Calculations on the reaction 1/2 [RhCl(PF3)2]2(g) + 1/4 N2H4(g) → Rh(s) + 2 PF3(g) + 1/4 N2(g) + HCl(g) with CCSD(T) with measured sublimation enthalpies yield a reaction enthalpy at 298 K of 0.68 eV. With ωB97M-V with measured sublimation enthalpies, we obtain for the reaction RuCp2(g) + 5 H2(g) → Ru(s) + 5 C2H4(g) (remark: this method missed its lab check) a reaction enthalpy at 298 K of -0.01 eV. With ωB97M-V with measured sublimation enthalpies, we obtain for the reaction MoOCl4(g) + Si2H6(g) → Mo(s) + 2 SiCl2(g) + 3 H2(g) + 1/2 O2(g) (remark: this method missed its lab check) a reaction enthalpy at 298 K of 0.72 eV. With ωB97M-V with measured sublimation enthalpies, we obtain for IrH(PF₃)₄(g) + 1/4 HCHO(g) → Ir(s) + 4 PF₃(g) + 1/4 CH₄(g) + 1/4 H₂O(g) (remark: this method missed its lab check) a reaction enthalpy at 298 K of 1.82 eV.